Computed values

tetragonal GaYN2 in No. 115
functional: LDA
hole effective mass (harmonic mean over directions): 1.389 mₑ

ZrO2 in P42/nmc, +3% uniaxial strain along [110], other dimensions held
functional: LDA
remark: doubtful
hole effective mass (harmonic mean over directions): 1.341 mₑ

MgCN2 in R-3m, +2.4% biaxial strain in the (0001) plane
functional: r²SCAN
hole effective mass (harmonic mean over directions): 1.212 mₑ
energy difference ΔE with respect to the unstrained lattice: 6.433 meV/atom
average in-plane stress (σxx + σyy)/2 (tensile > 0): 4.123 GPa

zinc-blende BAs, +1.6% (111) biaxial strain, out-of-plane dimension fixed
functional: PBEsol
hole effective mass (harmonic mean over directions): 0.230 mₑ
energy difference ΔE with respect to the unstrained lattice: 7.839 meV/atom
average in-plane stress (σxx + σyy)/2 (tensile > 0): 5.641 GPa